First-principles data

Crystal; Space group; System; Functional; Remark; Result
chalcopyrite AgFeSe2; -; -; MACE-MPA-0 (machine-learned potential); -; V/N 24.0 Å³ per atom
NiSi2; Fm-3m; +2.25% shear strain between [110] and [001]; HSE06; -; "D(E) averaged from about 0.2 eV below to about 0.2 eV above E_F 0.238 states/eV per atom; average electron speed at the Fermi level 7.471 10⁵ m/s; E(ε) − E(0) 1.345 meV/atom; shear stress τ 1.623 GPa"
VMoNbS6; #8; under biaxial strain of -2% in the (001) plane; r2SCAN; -; D(E) averaged from about 0.2 eV below to about 0.2 eV above E_F 0.226 states/eV per atom
Li2AlF5; #123; -; sX-LDA; doubtful: the cell isn't fully relaxed; "calculated E_g (direct) 8.501 eV; hole effective mass (harmonic mean over directions) 2.394 mₑ"